Simulation summary

CaSnO3/SrZr0.25Ti0.75O3 interface (substrate: SrZr0.25Ti0.75O3(001))
functional: a dielectric-dependent hybrid + spin-orbit coupling
remark: this method failed a lab check: barrier for electrons
electron barrier from the first layer into the second: -0.421 eV

BaTiO3/LaGaO3 interface (substrate: LaGaO3(001))
functional: a dielectric-dependent hybrid + spin-orbit coupling
remark: this method failed a lab check: barrier for electrons
electron barrier from the first layer into the second: 2.255 eV

In0.875Ga0.125As/MgSe0.9375Te0.0625 interface (substrate: GaSb(110))
functional: HSE06 + spin-orbit coupling
remark: this method failed a lab check: barrier for electrons
electron barrier from the first layer into the second: 1.293 eV

MgS/Ge interface (substrate: GaAs(110))
functional: HSE06 + spin-orbit coupling
remark: this method failed a lab check: barrier for electrons
electron barrier from the first layer into the second: -0.507 eV

Al0.8125Ga0.1875N/Al0.5625Ga0.4375N interface (substrate: GaN(0001))
functional: HSE06 + spin-orbit coupling
electron barrier from the first layer into the second: -0.360 eV
calculated first layer's gap: 4.669 eV
calculated second layer's gap: 4.217 eV

GaAs/In0.6875Ga0.3125P interface (substrate: GaAs(001))
functional: HSE06 + spin-orbit coupling
electron barrier from the first layer into the second: -0.008 eV
hole barrier from the first layer into the second: 0.374 eV
calculated first layer's gap: 1.304 eV
calculated second layer's gap: 1.670 eV

In0.75Al0.25P/In0.625Ga0.375As0.1875P0.8125 interface (substrate: AlP0.5625Sb0.4375(001))
functional: HSE06 + spin-orbit coupling
electron barrier from the first layer into the second: -0.290 eV
hole barrier from the first layer into the second: -0.246 eV
calculated first layer's gap: 1.967 eV
calculated second layer's gap: 1.431 eV

BaTiO3/La0.5Bi0.5ScO3 interface (substrate: La0.5Bi0.5ScO3(001))
functional: a dielectric-dependent hybrid + spin-orbit coupling
remark: this method failed a lab check: barrier for electrons
electron barrier from the first layer into the second: 1.320 eV

β-Ga2O3/β-AlIn0.25Ga0.75O3 interface (substrate: β-Ga2O3(010))
functional: a dielectric-dependent hybrid + spin-orbit coupling
electron barrier from the first layer into the second: 0.623 eV
calculated first layer's gap: 5.041 eV
calculated second layer's gap: 5.733 eV

MgSe0.625Te0.375/CdSe interface (substrate: GaSb(001))
functional: HSE06 + spin-orbit coupling
electron barrier from the first layer into the second: -1.369 eV
hole barrier from the first layer into the second: -0.067 eV
calculated first layer's gap: 2.824 eV
calculated second layer's gap: 1.388 eV

In0.5Ga0.5As0.5625P0.4375/In0.25Al0.125Ga0.625As0.9375P0.0625 interface (substrate: Al0.375Ga0.625As(001))
functional: HSE06 + spin-orbit coupling
electron barrier from the first layer into the second: 0.038 eV
hole barrier from the first layer into the second: -0.077 eV
calculated first layer's gap: 1.260 eV
calculated second layer's gap: 1.221 eV

β-Al0.75Ga1.25O3/β-Al0.75In0.25GaO3 interface (substrate: β-Al0.75Ga1.25O3(001))
functional: a dielectric-dependent hybrid + spin-orbit coupling
electron barrier from the first layer into the second: -0.282 eV
calculated first layer's gap: 5.937 eV
calculated second layer's gap: 5.610 eV